Formula, Symmetry, Method, Remark, "Energy of mixing ΔE_mix (reference states: Ti4Ge2SnPb and Ti4Ge2AlPb, both in space group P2/m) [meV/atom]"
monoclinic Ti8Ge4AlSnPb2, C2/m, LDA+SOC, doubtful: it includes the strain energy of another functional's geometry, -1.081